DFT results

Sb$_{3}$AsS$_{6}$ (space group #36) by HSE => calculated band-gap energy 2.1 eV
BaMg$_{3}$Pt$_{2}$ (space group #12) by r²SCAN => Ba 5d PDOS at E$_{F}$ (states/eV/Ba atom) 0.58, Pt 5d PDOS at E$_{F}$ (states/eV/Pt atom) 0.14
La$_{2}$RuAu (space group #38) by r²SCAN => ε′(633 nm) 0.32, imaginary part of the dielectric constant at a wavelength of 633 nm 18
Ti$_{3}$TeCl$_{7}$ (space group #156) by r2SCAN+U+rVV10 => total magnetic moment per atom 0.3 μB/atom
Pd4AuTe8 (space group R-3m) by r2SCAN+rVV10 => E$_{f}$ -0.2 eV/atom
SrCaLa2Ni (space group P4/mmm) by r²SCAN => R(450 nm) 51 %, R(550 nm) 58 %, R(633 nm) 62 %, R(650 nm) 61 %
Sc2HfGa2 (space group P4/mbm) by r²SCAN => DOS(E$_{F}$) (with SOC) 0.85 per eV per atom
LiPtF6 (space group P-31c) by r²SCAN => nearest-neighbour bond length d(Pt–F) 1.90 Å, nearest-neighbour bond length d(Li–F) 2.01 Å
La$_{2}$Rh$_{3}$PdP$_{4}$ (space group #115) by r²SCAN => La 5d PDOS at E$_{F}$ (states/eV/La atom) 0.42, La 4f PDOS at E$_{F}$ (states/eV/La atom) 0.084, Rh 4d PDOS at E$_{F}$ (states/eV/Rh atom) 0.57, Pd 4d PDOS at E$_{F}$ (states/eV/Pd atom) 0.46, P 3p PDOS at E$_{F}$ (states/eV/P atom) 0.30
Sr$_{3}$RhGa$_{3}$ (space group #12) by r²SCAN => mean Bader basin volume V$_{Bader}$ of Sr 22.1 Å3, mean Bader basin volume V$_{Bader}$ of Rh 27.1 Å3, mean Bader basin volume V$_{Bader}$ of Ga 31.9 Å3
Li4Ni3Mn3Te2O16 (space group Cm) by r2SCAN+U => avg. Bader charge (Li) 0.90 e, avg. Bader charge (Ni) 1.33 e, avg. Bader charge (Mn) 1.89 e, avg. Bader charge (Te) 3.37 e, avg. Bader charge (O) -1.25 e
ScZrTe$_{4}$ (space group #10) by r2SCAN+rVV10 => ratio of absorption cross-section to particle volume for a small sphere suspended in water at wavelengths of 400 to 700 nm 21 μm²/μm³, ratio of absorption cross-section to particle volume for a small sphere suspended in water at wavelengths of 700 to 1350 nm 8.0 μm²/μm³
L12 FeNi$_{3}$ (space group #221) by r²SCAN => avg. Bader charge (Fe) 0.52 e, avg. Bader charge (Ni) -0.17 e
Sr$_{2}$Pd$_{4}$Zn$_{5}$ (space group #69) by r²SCAN => modulus of rigidity (G) 32.2 GPa, Young's modulus of elasticity 84.8 GPa, Poisson ratio (ν) 0.32, calculated density 7.18 g/cm³, bulk modulus B 74.8 GPa, universal anisotropy index A^U 0.46
Ag$_{2}$TeCl$_{6}$ (space group #148) by r2SCAN+rVV10 => CBM effective mass 2.10 m_0
NiAuS$_{2}$ (space group #166) by r²SCAN => nearest-neighbour bond length d(Au–S) 2.30 Å, nearest-neighbour bond length d(Ni–S) 2.30 Å
Ni$_{5}$PdSe$_{8}$ (space group #216) by r²SCAN => total magnetic moment per atom 0.1 μB/atom
Pd$_{5}$Ge (space group #65) by r²SCAN => Pd 4d PDOS per atom integrated over occupied states 9.3, DOS-weighted average of E − E$_{F}$ over occupied Pd 4d states -2.71 eV, Ge 4s PDOS per atom integrated over occupied states 1.5, DOS-weighted average of E − E$_{F}$ over occupied Ge 4s states -9.05 eV, Ge 4p PDOS per atom integrated over occupied states 2.5, DOS-weighted average of E − E$_{F}$ over occupied Ge 4p states -4.49 eV
Bi$_{2}$Si$_{3}$O$_{9}$ (space group #176) by r²SCAN => ab-plane hole mass 2.5 m_0, hole effective mass along the c axis 1.5 m_0
Ca$_{2}$Ni$_{4}$InGe$_{3}$ (space group #115) by r²SCAN => R(450 nm) 45 %, R(550 nm) 56 %, R(633 nm) 60 %, R(650 nm) 60 %
PdCuZn2 (space group Fm-3m) by r²SCAN => imaginary part of the interband dielectric function at 3 eV 4.2, imaginary part of the interband dielectric function at 5 eV 6.3
CuNiCrO$_{4}$ (space group #74) by r2SCAN+U => on-site magnetic moment m_Cu -0.67 μB, on-site magnetic moment m_Ni 1.44 μB, on-site magnetic moment m_Cr 2.20 μB
Cs$_{2}$Gd$_{2}$Bi$_{2}$S (space group #139) by r2SCAN+rVV10 => reflectance trough wavelength 400 nm, minimum reflectance of the dip 30 %
ZrV$_{2}$Fe$_{9}$ (space group #166) by r²SCAN => total magnetic moment per atom 1.3 μB/atom
Ba$_{3}$PtAg$_{2}$ (space group #10) by r²SCAN => atomic volume 36 Å³/atom
ZrCuInGa (space group Pmmm) by r²SCAN => reflectance trough wavelength 660 nm, minimum reflectance of the dip 47 %
La$_{2}$BiN (space group #129) by r2SCAN+rVV10 => imaginary part of the interband dielectric function at 3 eV 12, imaginary part of the interband dielectric function at 5 eV 8.8
FeCo$_{2}$Ge$_{4}$ (space group #12) by r²SCAN => modulus of rigidity (G) 82.7 GPa, Young's modulus of elasticity 203 GPa, Poisson ratio (ν) 0.23, calculated density 7.61 g/cm³, bulk modulus B 125 GPa, universal anisotropy index A^U 0.42
Cs2CuH5 (space group I4mm) by r²SCAN => nearest-neighbour bond length d(Cu–H) 1.51 Å, nearest-neighbour bond length d(Cs–H) 3.12 Å
NbCoRuRh (space group #47) by r²SCAN => K$_{0}$ 240 GPa
MgV$_{2}$Br$_{6}$ (space group #12) by r2SCAN+U+rVV10 => V 3d PDOS per atom integrated over occupied states 3.7, centre of gravity of the occupied V 3d states with respect to the top of the valence band -0.86 eV, Br 4p PDOS per atom integrated over occupied states 5.5, centre of gravity of the occupied Br 4p states with respect to the top of the valence band -3.19 eV
Pb2MnInBr8 (space group P2/m) by HSE => calculated minimum direct band gap 0.82 eV